Q: What does r2SCAN give for C on O's site next to Ga on Hf's site in HfZrO4 (space group Pc) (polar orthorhombic phase, Hf and Zr in alternate (001) planes, charge +3, at a 3-fold site of O, C1 symmetry, local vibrational mode: the 4th highest of 4) (remark: the structure may be metastable in r2SCAN; may lie within the host's longitudinal optical band)?
A: The squared amplitude of the normalised mass-weighted eigenvector on one O atom at a distance of 1.44 Å from the defect C is 0.45, the squared amplitude of the normalised mass-weighted eigenvector on one O atom at a distance of 1.43 Å from the defect C is 0.19, the squared amplitude of the normalised mass-weighted eigenvector on one O atom at a distance of 1.40 Å from the defect C is 0.16 and the fraction of the mode's kinetic energy localized on the defect's C atom is 0.13.

Task: estimate the r2SCAN result for C on O's site next to a vacancy of O in α-Al2O3 (space group R-3c) (charge -1, C1 symmetry, local vibrational mode: the 2nd highest of 2) (remark: may lie within the host's longitudinal optical band).
Answer: fraction of the mode's kinetic energy localized on the defect's C atom 0.68, squared amplitude of the normalised mass-weighted eigenvector on one Al atom at a distance of 1.88 Å from the defect C 0.10, squared amplitude of the normalised mass-weighted eigenvector on one Al atom at a distance of 1.91 Å from the defect C 0.03 and polar angle θ of the displacement relative to c (defect C) 61 °

Q: What does r2SCAN give for the P–H complex (P_Te–H_i) in zinc telluride (charge 0, C3v symmetry, local vibrational mode: the 6th highest of 7 found about its light atoms, mostly of atoms other than the defect's H and P, 2-fold degenerate, in a phonon gap) (remark: the defect has a further local mode, which wasn't calculated)?
A: The mode kinetic energy fraction on the 4th-largest contributor of 4 nearby Te atoms is 0.04.

Task: estimate the r2SCAN result for the C–Si complex (C_O–Si_Hf) in polar orthorhombic hafnium oxide (space group Pca2_1) (charge +1, at a 4-fold site of O, C1 symmetry, local vibrational mode: the highest of 4, an asymmetric O-C-Si stretch).
Answer: fraction of the mode's kinetic energy localized on the defect's C atom 0.64, squared amplitude of the normalised mass-weighted eigenvector on one O atom at a distance of 1.44 Å from the defect C 0.21 and fraction of the mode's kinetic energy localized on the defect's Si atom 0.11

Q: What does r2SCAN give for N on O's site next to Si on La's site in hexagonal La2O3 (space group P-3m1) (charge +3, at a 4-fold site of O, C1 symmetry, local vibrational mode: the 5th highest of 5, shared by the defect's N and Si)?
A: The fraction of the mode's kinetic energy localized on the defect's N atom is 0.60, the fraction of the mode's kinetic energy localized on the defect's Si atom is 0.24, the KE(O)/KE(mode) for O at 1.63 Å from defect Si (higher ratio of 2 such atoms) is 0.04, the squared amplitude of the normalised mass-weighted eigenvector on one O atom at a distance of 1.37 Å from the defect N is 0.04, the fractional contribution to the mode's kinetic energy from the smaller contributor of 2 oxygen atoms 1.63 Å from the defect's silicon is 0.04 and the polar angle θ of the displacement relative to c (defect N) is 76 °.

Task: estimate the r2SCAN result for the Si–vacancy complex (Si_Sb–V_Sb) in gallium antimonide (charge +2, Cs symmetry, local vibrational mode: the 3rd highest of 3, mainly a stretch of Ga-Si).
Answer: fraction of the mode's kinetic energy localized on the defect's Si atom 0.74, mode KE fraction on one Ga (2.45 Å from defect Si) 0.16, mode KE fraction on one Ga (2.38 Å from defect Si) 0.07 and angle of the mode eigenvector to a ⟨110⟩ axis at the defect's silicon atom 17 °

Task: estimate the r2SCAN result for the Ta–H complex (Ta_W–H_i) in 2H-tungsten disulfide (space group P6_3/mmc) (2H polytype, at the measured lattice, charge 0, C2v symmetry, local vibrational mode: the 3rd highest of 4).
Answer: fraction of the mode's kinetic energy localized on the defect's H atom 0.96 and polar angle θ of the displacement relative to c (defect H) 0 °

Task: estimate the r2SCAN result for the As–Be complex (As_N–Be_Ga) in gallium nitride (charge +1, Cs symmetry, local vibrational mode: the 3rd highest of 7, mostly of atoms other than the defect's Be, in a phonon gap) (remark: the structure may be metastable in r2SCAN; the structure changed as it relaxed).
Answer: KE(N)/KE(mode) for N at 1.70 Å from defect Be (higher ratio of 2 such atoms) 0.34, fractional contribution to the mode's kinetic energy from the smaller contributor of 2 nitrogen atoms 1.70 Å from the defect's beryllium 0.25, squared amplitude of the normalised mass-weighted eigenvector on one N atom at a distance of 1.71 Å from the defect Be 0.06 and fraction of the mode's kinetic energy localized on the defect's Be atom 0.05